Calculated properties

With HSE06, we obtain for a Ge dangling bond (backed by two Si and one Ge) with added O near the interface of SiO2 on relaxed Si0.5Ge0.5(001) (0.9 Å into the Si0.5Ge0.5 from interface 1) (remark: one site in one model; a lower structure may be missing; the passivant also bonds to other atoms; its rebonding leaves an atom further out short of a bond; this method missed its lab check) a transition level above valence band of Si0.5Ge0.5 (+1/0) of 0.05 eV and a transition level above valence band of Si0.5Ge0.5 (0/-1) of 0.77 eV.